r²SCAN run on Ti2RhPdGa2 (P-6m2) finished: EFG tensor eigenvalue V_zz for Ti = -0.29 ×10²¹ V/m², η of the EFG at Ti = 0.00, magnitude of e²qQ/h at the Ti site = 1.75 MHz, highest-frequency Ti NQR line = 0.375 MHz, EFG tensor eigenvalue V_zz for Rh = 9.23 ×10²¹ V/m², η of the EFG at Rh = 0.00
r2SCAN + spin-orbit coupling run on C9H12LiNO3 (P-1) finished: spin splitting ΔE_VB = 0.00 meV, α (VB spin splitting) = 0.00 eV Å, conduction band spin-splitting energy = 0.00 meV, spin-splitting parameter α of the conduction band = 0.00 eV Å
r²SCAN run on Hf2Nb4Ga3C3 (C2/c) finished: number of electrons in occupied 5d states per Hf atom = 2.9, occupied Hf 5d band center relative to the Fermi level = -3.16 eV, number of electrons in occupied 4d states per Nb atom = 4.1, occupied Nb 4d band center relative to the Fermi level = -3.23 eV, number of electrons in occupied 4s states per Ga atom = 1.1, occupied Ga 4s band center relative to the Fermi level = -6.44 eV
r2SCAN+U run on TiGeVO6 (P42nm) finished: mean net atomic charge of Ti from Bader analysis = 2.43 e, mean net atomic charge of Ge from Bader analysis = 2.57 e, mean net atomic charge of V from Bader analysis = 2.26 e, mean net atomic charge of O from Bader analysis = -1.21 e